Simulation summary

| Formula | Space group | System | Method | Remark | Result |
|---|---|---|---|---|---|
| orthorhombic Ga6AlAsSb6 | Imm2 | -1% uniaxial strain along [100] | PET-OMAD-S (machine-learned potential) | - | strain energy Es 0.623 meV per atom; uniaxial stress (+ tensile, − compressive) -0.743 GPa |
| tetragonal AuLiCuPSe4 | I-4 | +1% uniaxial strain along [001] | PBEsol | - | strain energy Es 0.184 meV per atom; uniaxial stress (+ tensile, − compressive) 0.276 GPa |
| tetragonal InGaAl2N4 | I-42m | +1.2% biaxial strain in the (001) plane | PBEsol | - | strain energy Es 2.154 meV per atom; ⟨σ∥⟩ (tension positive) 2.567 GPa |
| orthorhombic SiC | Cmmm | +1.6% biaxial strain in the (001) plane | SCAN+rVV10 | - | strain energy Es 6.461 meV per atom; ⟨σ∥⟩ (tension positive) 4.465 GPa |
| tetragonal MgZnS2 | P-4m2 | +2% biaxial strain in the (001) plane, other dimensions held | PBEsol | - | strain energy Es 6.238 meV per atom; ⟨σ∥⟩ (tension positive) 2.652 GPa |
| perovskite KMgF3 | - | +1.12% shear strain between [001] and [110] | PBEsol | - | strain energy Es 0.198 meV per atom; σ_shear 0.518 GPa |
| Sr2AlO3H | I4mm | +3% biaxial strain in the (110) plane | r²SCAN | - | strain energy Es 16.16 meV per atom; ⟨σ∥⟩ (tension positive) 6.194 GPa |
| monoclinic In2Ga2AsP2Sb | P2 | -1% biaxial strain in the (100) plane | r²SCAN | - | strain energy Es 1.627 meV per atom; ⟨σ∥⟩ (tension positive) -1.030 GPa |
| Rb2HgGeSe4 | I-42m | -1.5% biaxial strain in the (100) plane | r²SCAN | - | strain energy Es 2.499 meV per atom; ⟨σ∥⟩ (tension positive) -0.903 GPa |
| cubic W | Im-3m | +1.5% uniaxial strain along [110] | spline MEAM (force field) | - | strain energy Es 4.550 meV per atom; uniaxial stress (+ tensile, − compressive) 5.958 GPa |
| rhombohedral InGa3N4 | R3m | +1.5% shear strain between [1-100] and [11-20] | SevenNet-0 (machine-learned potential) | - | strain energy Es 0.723 meV per atom; σ_shear 1.208 GPa |
| LaFBr2 | P63/mmc | +0.75% uniaxial strain along [11-20] | HSE06+D3 | - | strain energy Es 0.321 meV per atom; uniaxial stress (+ tensile, − compressive) 0.561 GPa |
| cubic ZrAuGa | F-43m | +0.75% uniaxial strain along [001] | r2SCAN+rVV10 | - | strain energy Es 0.357 meV per atom; uniaxial stress (+ tensile, − compressive) 0.766 GPa |
| rhombohedral Cs2SnHgBr6 | R-3 | +2.4% biaxial strain in the (0001) plane | r²SCAN | - | strain energy Es 4.245 meV per atom; ⟨σ∥⟩ (tension positive) 0.757 GPa |
| triclinic Hf2NbV5S12 | P1 | +3.6% biaxial strain in the (001) plane | PBEsol | - | strain energy Es 20.43 meV per atom; ⟨σ∥⟩ (tension positive) 4.437 GPa |
| rhombohedral Bi2Te3 | R-3m | +1.5% uniaxial strain along [11-20] | SevenNet-l3i5+D3(BJ) (machine-learned potential) | - | strain energy Es 0.752 meV per atom; uniaxial stress (+ tensile, − compressive) 0.478 GPa |
| BaCa4Cd | P4/mmm | +3% biaxial strain in the (001) plane | r2SCAN+D3(BJ)+SOC | doubtful | strain energy Es 5.357 meV per atom |
| cubic PtAg3 | Pm-3m | +2% biaxial strain in the (111) plane, other dimensions held | PET-OMAD-S (machine-learned potential) | - | strain energy Es 11.71 meV per atom; ⟨σ∥⟩ (tension positive) 5.612 GPa |
| ZnGeN2 | R-3m | +1% biaxial strain in the (10-10) plane | SevenNet-l3i5 (machine-learned potential) | - | strain energy Es 1.091 meV per atom; ⟨σ∥⟩ (tension positive) 0.100 GPa |
| monoclinic SnGeSeTe | P21/m | +2% uniaxial strain along [010], other dimensions held | LDA | - | strain energy Es 2.533 meV per atom; uniaxial stress (+ tensile, − compressive) 1.504 GPa |
| Y2SiMoO8 | I-4 | -1.2% biaxial strain in the (001) plane | r²SCAN | - | strain energy Es 3.635 meV per atom; ⟨σ∥⟩ (tension positive) -4.247 GPa |
| Cs2ZnF5 | P4/mmm | -2% biaxial strain in the (001) plane | LDA | - | strain energy Es 1.914 meV per atom; ⟨σ∥⟩ (tension positive) -0.831 GPa |
| monoclinic KBiO2 | C2/c | +3% biaxial strain in the (010) plane, other dimensions held | PET-MAD-S 1.6+D3(BJ) (machine-learned potential) | - | strain energy Es 11.90 meV per atom; ⟨σ∥⟩ (tension positive) 3.226 GPa |
| orthorhombic MgZnSSe | Pmm2 | +2% biaxial strain in the (001) plane | r²SCAN | - | strain energy Es 3.648 meV per atom; ⟨σ∥⟩ (tension positive) 1.290 GPa |
| tetragonal Ga2Al3N5 | I4/mmm | +1.2% shear strain between [110] and [001] | PBEsol | - | strain energy Es 1.037 meV per atom; σ_shear 3.162 GPa |
| trigonal Cs2CoS2F | P-3m1 | +0.75% uniaxial strain along [0001] | r2SCAN+rVV10 | - | strain energy Es 0.354 meV per atom; uniaxial stress (+ tensile, − compressive) 0.711 GPa |
| rhombohedral In3Al2P4Sb | R3m | +3% biaxial strain in the (0001) plane | GFN1-xTB (tight binding) | - | strain energy Es 15.97 meV per atom; ⟨σ∥⟩ (tension positive) 3.291 GPa |
| wurtzite CdS | P63mc | +1.5% shear strain between [0001] and [1-100] | PET-OMat-S+D3(BJ) (machine-learned potential) | - | strain energy Es 0.224 meV per atom; σ_shear 0.203 GPa |
| B-type Sc2O3 | - | -1.5% uniaxial strain along [001] | PET-OMAD-S (machine-learned potential) | - | strain energy Es 2.332 meV per atom; uniaxial stress (+ tensile, − compressive) -4.559 GPa |
| Cs4TlCl5 | I4 | +1.2% uniaxial strain along [100] | SevenNet-l3i5+D3(BJ) (machine-learned potential) | - | strain energy Es 0.274 meV per atom; uniaxial stress (+ tensile, − compressive) 0.187 GPa |
| delafossite AgAlO2 | R-3m | +4.5% shear strain between [0001] and [11-20] | PBEsol+D3 | - | strain energy Es 0.233 meV per atom; σ_shear 0.188 GPa |
| orthorhombic V3B4 | Immm | +2% uniaxial strain along [100], other dimensions held | PET-OMat-S (machine-learned potential) | - | strain energy Es 6.404 meV per atom; uniaxial stress (+ tensile, − compressive) 11.84 GPa |